DFT results

a-InGaZnO<sub>4</sub> (cooling rate 270 K/ps), O atom (of a hydroxyl; neighbours Zn at 2.01 Å (which has 4 O), Zn at 2.06 Å (4 O), In at 2.34 Å (6 O); H at 0.968 Å; 0.97 Å from the defect) at interstitial H (charge -1; as a hydroxyl; nearest metals Zn at 2.6 Å, Zn at 2.7 Å, Zn at 2.8 Å, In at 2.9 Å and In at 3.3 Å) / LAK on r2SCAN geometries (remark: such values missed their lab check; a learned potential made the glass; metals trap two of the electrons, and in HSE06 such forms are almost never as stable as charge +1; includes a lasting rearrangement of the glass) / ¹⁷O QCC (C_Q) -6.84 MHz / asymmetry parameter η of the electric field gradient tensor 0.44
amorphous Ga-Zn oxide (Ga:Zn = 5:1), O atom (bonded to 2 Ga and 1 Zn at 1.87 to 1.88 Å), defect-free, quenched sample 2 / HSE06 on r2SCAN geometries (remark: such values missed their lab check; a learned potential made the glass) / ¹⁷O QCC (C_Q) 5.60 MHz
amorphous InGaZnO_x (In/Ga/Zn molar ratio 5/1/3), O atom (bonded to 3 In and 1 Zn; 2.71 Å from the defect) at interstitial H (charge -1; as H on metal; nearest metals Zn at 1.6 Å, Zn at 1.7 Å, Zn at 2.9 Å, In at 2.9 Å and Ga at 3.0 Å) / LAK on r2SCAN geometries (remark: such values missed their lab check; a learned potential made the glass; usually not the lowest form at this charge) / ¹⁷O QCC (C_Q) -1.30 MHz
amorphous In-Zn oxide (In:Zn = 1:3), O atom (bonded to 1 In and 3 Zn; 3.75 Å from the defect) at an O vacancy holding two H (charge +2; as one H on metal and a hydroxyl; the missing O was bonded to 1 In and 3 Zn; nearest metals Zn at 2.0 Å, Zn at 2.3 Å, Zn at 2.4 Å, In at 2.4 Å and Zn at 3.2 Å) / DFT (r2SCAN) (remark: such values missed their lab check; a learned potential made the glass) / ¹⁷O QCC (C_Q) 2.06 MHz / asymmetry parameter η of the electric field gradient tensor 0.78
amorphous In-Ga-Zn oxide (In:Ga:Zn = 2:1:1), O atom (bonded to 4 In; 2.72 Å from the defect) at interstitial H (charge -1; as H on metal; nearest metals Zn at 1.6 Å, In at 2.0 Å, In at 2.4 Å, Zn at 2.8 Å and Ga at 3.7 Å) / HSE06 on r2SCAN geometries (remark: such values missed their lab check; a learned potential made the glass; usually not the lowest form at this charge; includes a lasting rearrangement of the glass) / ¹⁷O QCC (C_Q) 1.72 MHz
amorphous form of Ga<sub>2</sub>O<sub>3</sub>, O atom (bonded to 3 Ga at 1.85 to 2.13 Å), pristine, quenched model 3 / LAK on r2SCAN geometries (remark: such values missed their lab check; a learned potential made the glass; the sign means little, as η is near 1) / ¹⁷O QCC (C_Q) -3.15 MHz
amorphous In-Zn mixed oxide with a molar In-to-Zn ratio of 2:1, O atom (bonded to 2 In and 2 Zn; 3.97 Å from the defect) at an O vacancy holding one H (charge -1; as H on metal; the missing O was bonded to 3 In and 1 Zn; nearest metals Zn at 1.8 Å, In at 1.8 Å, In at 2.2 Å, Zn at 2.9 Å and In at 3.2 Å) / LAK on r2SCAN geometries (remark: such values missed their lab check; a learned potential made the glass; it may ionize in a larger cell; metals trap two of the electrons, and in HSE06 such forms are almost never as stable as charge +1; the sign means little, as η is near 1) / ¹⁷O QCC (C_Q) 3.09 MHz
amorphous In-Ga mixed oxide with a molar In-to-Ga ratio of 2:1, O atom (bonded to 3 In at 2.05 to 2.10 Å), pristine, quenched model 2 / HSE06 on r2SCAN geometries (remark: such values missed their lab check; a learned potential made the glass) / ¹⁷O QCC (C_Q) 5.64 MHz